Cu3S2 (P63/mmc) by DFT-r2SCAN => formation energy from the elements -0.2 eV atom⁻¹
K2PtSb2 (Cmcm) by r2SCAN+rVV10 (remark: the magnetic order is undecided) => largest local moment 0.04 μB, net magnetization 0.02 T, magnitude of the spin polarisation P at the Fermi energy 5 %
MoO3·H2O (P1) by r2SCAN+D4 => formation energy from the elements -1.7 eV atom⁻¹ [experiment: H2MoO4 (phase not stated): formation enthalpy -250 kcal/mol (298 K)]
rubidium tetraperoxotantalate (I-42m) by DFT-r2SCAN => calculated smallest direct band-gap energy Eg,dir 4.09 eV
H2MoPTc2 (P-6m2) by linear response in PBEsol => electron-phonon coupling constant λ 0.45
HgK2O4Ti (Amm2) by DFT-r2SCAN => density 5.03 g cm⁻³, energy relative to competing phases 120 meV/atom, atomisation energy per atom 4.25 eV atom⁻¹
O4PtRu (Cmmm) by DFT-r2SCAN => cell volume per atom 11 Å3/atom
I3NaSc (P-6c2) by r2SCAN+rVV10 => total magnetic moment per atom 0.0 μB per atom
H2OF3 (P2) by r2SCAN+rVV10 => calculated band-gap energy 2.5 eV
HBO2 (P21), gap: G0W0, wavelength: 157, thickness: 500 by G₀W₀@r2SCAN => calculated Eg (G0W0, target gap for shifting the spectrum) 10.86 eV
Li4S5Y3 (R-3m) by r2SCAN+rVV10, for the best-conducting or the mean polarisation => lowest plasmon energy ħω_p (highest-conductivity or averaged polarization) 2.65 eV
CrOBr2 (Immm) by r2SCAN+rVV10 => total magnetic moment per atom 0.0 μB per atom
LiMgPdSb (F-43m) by DFT-r2SCAN => cell volume per atom 18 Å3/atom
D023 Ag3Mg by r2SCAN, for the best-conducting or the mean polarisation => lowest plasmon energy ħω_p (highest-conductivity or averaged polarization) 7.38 eV
B6ScTi2 (P6/mmm) by PBEsol, Reuss's bound at 300 K => Reuss-averaged bulk modulus at 300 K (PBEsol) 230 GPa
CaIn3 (Pm-3m) by DFT-r2SCAN => fraction of incident solar radiation absorbed by a flat surface 17 %, −ε1/ε2 at 633 nm 1.81, 633 nm reflectivity 84 %, luminous transmittance in daylight (10 nm film) 23 %, variation of reflectance R with polarisation at 633 nm 0 points